Computed values

Sb<sub>2</sub>Te<sub>3</sub> (antimony telluride), Te knock-on, tetradymite structure, bonded to 6 Sb, 140-atom cell at 0 K, at r2SCAN+rVV10's lattice, kicked about 3° off the line of one of its bonds, towards that neighbour, 3° from pointing at a bonded neighbour, 132° from the c axis, on a line that passes 0.2 Å from the Sb atom 3.2 Å ahead, one trajectory after a recoil of 9.09 eV / r²SCAN molecular dynamics / distance between the recoiling atom and its original site 881.56 fs into the recoil: 0.24 Å